Computed values

compound  space group  method  remark  highest phonon wavenumber at q = 0 (without LO–TO splitting) [1/cm]
Mg4Se3Te  Cm  SevenNet-l3i5+D3(BJ) (machine-learned potential)  without LO-TO splitting  304
HfZrN2  P-6m2  SevenNet-l3i5 (machine-learned potential)  without LO-TO splitting  701